Calculated properties

Formula & Space group & Case & Method & Calculated band gap [eV] \\
\hline
ordered Mg0.25Cd0.75S0.5Se0.5 & Amm2, no. 38 & -2.4% equibiaxial strain in (010) & HSE & 2.2 \\
PbSiC2 & P-3m1, no. 164 & - & DFT-LDA & 0.0 \\
NiRu2Si6 & I4/mmm, no. 139 & with the lattice vectors of Co2NiSi6 & LAK & 0.0 \\
AlCu2InO4 & P-3m1 & on the lattice of ScCu2InO4 & HSE & 1.9 \\